DFT (LDA) gives Al3P2As (space group No. 156) a lowest zone-centre optic mode frequency (negative when imaginary) of 75.95 1/cm. DFT-r2SCAN predicts that Sc2InGaN4 (space group No. 38) (uniaxially strained by -3.6% along [100]) has a maximum first-shell N–neighbour separation r_max of 2.163 Å and a ⟨ε_⊥⟩ of 1.064 %. TPSS gives Co3Si (space group No. 221) ((111)-plane biaxial strain: +1.5%) a mean density of states in a window of roughly ±0.2 eV centred on E_F of 1.394 states/eV per atom, a Fermi-surface average of v_F of 1.652 10⁵ m/s, a degree of spin polarisation around E_F of -69.86 % and a maximum atom-resolved spin moment of 1.061 μB. MACE-MPA-0 (machine-learned potential) predicts that CsLiMgTe2 (space group C2/m) has a volume of 36 Å^3/atom. PET-OMat-S (machine-learned potential) gives MgInGaTe4 (space group No. 82) a ΔE_f of -0.5 eV per atom. DFT-r2SCAN predicts that AuSn (space group No. 191) has a density of 10.80 g/cm³, a mean nearest-neighbour distance of 2.885 Å, a unit-cell edge length a of 6.143 Å, a unit-cell edge length c of 4.455 Å and a mean bond length between the Au site and its 10 nearest neighbours of 2.982 Å. When AuSn (δ, P63/mmc) is measured, the density is 11700 kg/m³. DFT-PBEsol predicts that TaPt6Al (space group P4/mmm) (remark: without LO-TO splitting) has a maximum zone-center phonon frequency (no LO-TO splitting) of 242 1/cm. AK13 predicts that Al6GaP4As3 (space group No. 160) has a directionally averaged hole effective mass (harmonic mean) of 0.384 m0. DFT-HSE06 gives B2NAs (space group No. 115) (at 2.5 GPa) a calculated E_g of 0.9 eV. DFT-PBEsol gives Ta2Mn2Ir3Rh (space group No. 69) a mean bond length at the Rh site for 12-fold coordination of 2.710 Å. BEEF-vdW gives TaCu2 (space group I4/mmm) (remark: without LO-TO splitting) a maximum zone-center phonon frequency (no LO-TO splitting) of 212 1/cm. DFT (LDA) predicts that InB2N2P (space group P3m1) has a mean density of states in a window of roughly ±0.4 eV centred on E_F of 0.212 states/eV per atom.